Calculated properties

When the reaction O-H* + SiH2(NEt2)2 → O-SiH2(NEt2)* + HNEt2 (first ligand exchange) on hydroxylated m-HfO₂(1̄11) with 2.3 terminal and 2.3 bridging OH groups per nm² (surface supercell of 1.31 nm²) is calculated with rev-vdW-DF2//r2SCAN+rVV10 (remark: r2SCAN+rVV10 missed its lab check on barriers; a barrierless path may exist; a higher saddle may lie on the way; a lower path may exist; the by-product is still bonded; the reference surface relaxed to a lower form), the reverse activation energy from the adsorbed products is 0.23 eV.
We ran r2SCAN+rVV10//rev-vdW-DF2 on the CH₃CHCH₂/Mo(321) adsorption system (remark: the same calculation in rev-vdW-DF2 missed its lab check on binding energies) and found that its Gibbs adsorption energy within the harmonic approximation at 200 °C and 10 Pa is -0.79 eV, its Gibbs adsorption energy within the harmonic approximation at 300 °C and 10 Pa is -0.52 eV and its Gibbs adsorption energy within the harmonic approximation at 400 °C and 10 Pa is -0.26 eV.
We ran HSE06 on r2SCAN geometries on a Ga atom (neighbours O at 1.82, 1.83, 1.90 and 1.93 Å; nearest metal Ga at 3.01 Å; 3.19 Å from the defect) at interstitial H (charge 0; as H on metal; nearest metals Zn at 1.7 Å, Zn at 2.8 Å, Ga at 3.2 Å, Ga at 3.3 Å and Ga at 3.4 Å) in non-crystalline Ga-Zn oxide of metal composition Ga:Zn = 2:1 (remark: a learned potential made the glass; this form is never the stable one in HSE06) and found that its atomic s spin population ρs in the PAW sphere is 0.000 electrons, its p spin population ρp inside the atom's PAW sphere is -0.001 electrons and its d spin density integrated over the atom's PAW sphere is 0.000 electrons.
When an N atom (in C3H8N; bonded to 2 C, and to Si of the surface) of the adsorbed product of the step Si-H* + Hf(NEtMe)4 → Si-NEtMe* + HfH(NEtMe)3 on H-covered Si(100)-p(2×1) with all dimers doubly occupied (one H per dimer Si) (0.85 nm⁻² coverage) is calculated with r2SCAN+rVV10 (remark: the product may have lower forms), the bond length d(N-C) is 1.46 Å, the length of the N-Si bond to the substrate is 1.73 Å and the z − z(top heavy atom of the adsorbate-free surface) is 1.7 Å.
When an O atom (bonded to 1 In and 2 Ga; 2.62 Å from the defect) at interstitial H (charge +1; as a hydroxyl; nearest metals Zn at 2.5 Å, In at 2.8 Å, In at 2.8 Å, Ga at 3.0 Å and In at 3.1 Å) in InGaZnO₄ (amorphous, quench rate = 270 K/ps) is calculated with r2SCAN (remark: such values missed their lab check; a learned potential made the glass), the ¹⁷O QCC (C_Q) is 5.24 MHz and the electric field gradient asymmetry parameter is 0.47.
We ran r2SCAN on a Ga atom (bonded to 4 O at 1.82 to 1.94 Å) in amorphous oxide with a metal composition of In:Ga:Zn = 1:2:1 (defect-free, melt-quenched sample 1) (remark: such values missed their lab check; a learned potential made the glass; the sign means little, as η is near 1) and found that its C_Q(⁷¹Ga) is 22.8 MHz and its electric field gradient asymmetry parameter is 0.95.
When the reaction [C2F3O2]* + MoO2Cl2 → Cl* + [C2F3O2]MoO2Cl at a full inhibitor layer of CF3COOH (bound by CF3COOH + NH2* → C2O2F3* + NH3; 3.4 per nm²), less one molecule per cell, on a-Si₃N₄ with an areal density of 4.3 per nm² for NH₂ and 4.3 per nm² for NH (supercell area of 1.16 nm²) is calculated with HSE06-D3(BJ)//r2SCAN+rVV10 (remark: not checked against measurements; its edge-sharing tetrahedra may be unusually reactive; one patch of a glass that a learned potential made; the slab has a lower form), the transition-state energy relative to the separated reactants is 0.93 eV, the ETS − EIS, with the adsorbed state as initial state (IS) is 1.96 eV, the reaction energy to the adsorbed products, relative to the separated reactants is 0.01 eV and the reaction energy from the separated reactants to the separated products is 0.60 eV.
We ran CCSD(T)//ωB97X-D3(BJ) on the fragmentation of gaseous W(PF₃) into W⁻ and PF₃ upon electron attachment (remark: not checked against measurements; includes a large, rough spin-orbit shift; a ground state's spin is unsure) and found that its 0 K thermochemical threshold energy is -0.23 eV.